revTPSS predicts that hafnium(IV) telluride (P3̄m1, No. 164) (remark: doubtful: it includes the strain energy of another functional's geometry) has a formation energy of -0.8 eV/atom.
LDA gives BaNi₂As₂ (C2/m, No. 12) a formation energy of -0.7 eV/atom.
r²SCAN predicts that calcite-type VBO3 (R-3c) has a formation energy of -2.7 eV/atom.
PET-OMat-S (machine-learned potential) predicts that RuPd₂NiSi₈ (Cm, No. 8) has a formation energy of -0.3 eV/atom.
LDA gives WMo₃Se₂Te₆ (Cm, No. 8) (remark: doubtful: it includes the strain energy of another functional's geometry) a formation energy of -0.3 eV/atom.
r²SCAN gives BaNb₃O₆ (R3m, No. 160) a formation energy of -2.4 eV/atom.
MACE-MPA-0+D3(BJ) (machine-learned potential) predicts that barium dihydride (Pnma, No. 62) has a formation energy of -0.6 eV/atom. Experiment gives it a formation enthalpy of -40.8 kcal/mol, or -0.59 eV/atom (298 K).
PBEsol predicts that ordered Ta₀.₇₅Nb₀.₂₅N (C2/c, No. 15) has a formation energy of -1.3 eV/atom.
r²SCAN predicts that Cu₂HgSiO₄ (P3̄m1, No. 164) (remark: doubtful: it includes the strain energy of another functional's geometry) has a formation energy of -0.6 eV/atom.
rev-vdW-DF2 predicts that Sn₂Si₄C₃Ge₃ (P3m1, No. 156) has a formation energy of 0.4 eV/atom.
r²SCAN gives NiGa2O4 (I4/mmm) a formation energy of -1.0 eV/atom.
PET-OMat-S (machine-learned potential) gives ordered MoS₁.₅Te₀.₅ (Imm2, No. 44) (remark: doubtful: it includes the strain energy of another functional's geometry) a formation energy of -0.7 eV/atom.
PBE predicts that Ti4MoC5 (R-3m) has a formation energy of -0.7 eV/atom.
PBE gives Zn4Se3Te (Cm) a formation energy of -0.6 eV/atom.
PBE+D3(BJ) predicts that W3PtS8 (P-6m2) has a formation energy of -0.7 eV/atom.
PBEsol gives Hf₄TaC₅ (I4/mmm, No. 139) a formation energy of -1.0 eV/atom.